Computed values

When Zr3RuRhIn (F-43m) is calculated with a learned potential, on a structure that the potential relaxed and DFT didn't, the volume by a learned potential, on a structure that it relaxed and DFT didn't is 19.10 Å³ per atom, the formation energy by a learned potential, on a structure that it relaxed and DFT didn't is -0.514 eV per atom and the energy above rivals by a learned potential, on a structure that it relaxed and DFT didn't is 149 meV per atom.
When K8LiTe (P3m1) is calculated with r²SCAN, the phonon-limited resistivity at 300 K is 7.3 μΩ cm.
When Mg2Zn5Al2O14H14Br4Cl2F4 (P1) is calculated with r²SCAN+rVV10, the calculated Kane energy of the transition across the least direct gap is 0.00 eV.
When HgNpO4 (Cmmm) is calculated with r²SCAN+U, the net magnetic moment is 0.00 μB/atom.
We ran AMSET without the carriers' screening of phonons (r²SCAN's bands fitted to HSE06's, with spin-orbit coupling) on BeGeSb2 (I-42d) and found that its mobility of electrons at 600 K by AMSET is 644 cm²/(V s), its peak power factor with electrons at 600 K by AMSET is 61.0 μW/(cm K²), its Seebeck coefficient with 10¹⁹ electrons per cm³ at 600 K by AMSET is -324 μV/K, its peak figure of merit with electrons at 600 K for an assumed lattice is 1.83, its mobility of electrons at 600 K by AMSET along the second-best axis is 763 cm²/(V s) and its rate at which polar phonons scatter electrons in the pure crystal at 600 K is 7.1 per ps.
When LiAsP2S6 (R3) is calculated with r²SCAN, the density is 2.56 g/cm³, the energy above competing phases is 16 meV/atom and the cohesive energy is 3.35 eV/atom.
We ran r²SCAN on LiCuFeSnS4 (Pm) and found that its density is 3.97 g/cm³, its energy above competing phases is 99 meV/atom, its cohesive energy is 3.78 eV/atom and its states at Fermi level is 0.03 per eV per atom.
When MgTaVCoIr2Sb3 (Cc) is calculated with r²SCAN, the bulk modulus is 158 GPa.
When CsGaSb4 (Pnma) is calculated with r²SCAN, the formation energy is -0.35 eV/atom.
When ZnB12C2 (Imma) (temperature: 300) is calculated with Boltzmann equation in PET-MAD, on a structure that the potential relaxed and DFT didn't, the share of the lattice thermal conductivity that is tunnelling between modes at 300 K by the Boltzmann equation in a learned potential is 3.10 %, the share of the heat-carrying phonons' scattering that is by four-phonon collisions at 300 K by the Boltzmann equation in a learned potential is 3.0 %, the free path beyond which half of the heat is carried at 300 K by the Boltzmann equation in a learned potential is 25.3 nm, the lattice thermal conductivity along a at 300 K by the Boltzmann equation in a learned potential is 22.36 W/(m K), the lattice thermal conductivity along b at 300 K by the Boltzmann equation in a learned potential is 11.38 W/(m K) and the lattice thermal conductivity along c at 300 K by the Boltzmann equation in a learned potential is 27.33 W/(m K).
When KNaScInO4 (R3m) (wavelength: 248, thickness: 2000, diameter: 50, bias: 3, gap: HSE06, bands: semilocal) is calculated with HSE06, with r²SCAN's spin-orbit correction, the calculated band gap in the photodiode is 4.22 eV.
We ran r²SCAN on a (11-21)-oriented magnesium orthosilicate surface (P-3m1) (remark: may be polar) and found that its surface energy is 1.64 J/m2.
We ran r²SCAN on TiWO5 (Cm) and found that its volume is 13.2 Å³/atom.
We ran r²SCAN+U on LiNiSbO4 (Pmc21) and found that its lead of parallel spins over the best other order is -2.1 meV per magnetic atom.
When Hg2W3MoSe6S2 (P-3m1) (temperature: 600, bands: hse06, carriers: electrons, doping: 19) is calculated with phonons at Γ and the response to a field (r²SCAN+rVV10), the static permittivity, as AMSET was given it is 14.1 and the polar phonon's effective energy is 18 meV.
We ran r²SCAN on FeRuSi2 (Fm-3m) and found that its shear modulus is 97 GPa and its Young's modulus is 259 GPa.